First-principles data

Al2GaAu6 [C2/c] by DFT-r2SCAN -> average Bader volume of Au 21.9 Å^3, average Bader volume of Ga 12.8 Å^3, average Bader volume of Al 6.6 Å^3
AgY4C2 [Cmcm] by DFT-r2SCAN -> average Bader volume of Y 17.2 Å^3, average Bader volume of Ag 35.7 Å^3, average Bader volume of C 21.9 Å^3
Cr7Ta6 [R-3m] by DFT-r2SCAN -> average Bader volume of Ta 16.2 Å^3, average Bader volume of Cr 13.1 Å^3
ZrHf2Sr3As6 [C2/m] by DFT-r2SCAN -> average Bader volume of Sr 19.0 Å^3, average Bader volume of Hf 14.7 Å^3, average Bader volume of Zr 14.8 Å^3, average Bader volume of As 32.7 Å^3
PaP2 [P4/nmm] by DFT-r2SCAN -> average Bader volume of Pa 18.6 Å^3, average Bader volume of P 20.1 Å^3
ZnCuMg6Ba2 [Fm-3m] by DFT-r2SCAN -> average Bader volume of Ba 33.7 Å^3, average Bader volume of Mg 15.3 Å^3, average Bader volume of Cu 59.8 Å^3, average Bader volume of Zn 59.2 Å^3
TaRb5S4F2 [Amm2] by r²SCAN+rVV10 -> average Bader volume of Rb 28.3 Å^3, average Bader volume of Ta 15.0 Å^3, average Bader volume of S 40.2 Å^3, average Bader volume of F 19.3 Å^3
monoclinic WNiO4 by r²SCAN+U -> average Bader volume of Ni 8.7 Å^3, average Bader volume of W 8.7 Å^3, average Bader volume of O 11.7 Å^3
AgPd2B [R3m] by DFT-r2SCAN -> average Bader volume of Pd 15.8 Å^3, average Bader volume of Ag 18.3 Å^3, average Bader volume of B 6.4 Å^3
TaRhPt3 [C2/c] by DFT-r2SCAN -> average Bader volume of Ta 11.8 Å^3, average Bader volume of Rh 14.5 Å^3, average Bader volume of Pt 16.7 Å^3
NbRbI6 [C2/c] by r²SCAN+rVV10 -> average Bader volume of Rb 30.9 Å^3, average Bader volume of Nb 14.2 Å^3, average Bader volume of I 44.8 Å^3
Li3Ta12O31 [Pm] by DFT-r2SCAN -> average Bader volume of Li 3.6 Å^3, average Bader volume of Ta 9.9 Å^3, average Bader volume of O 14.7 Å^3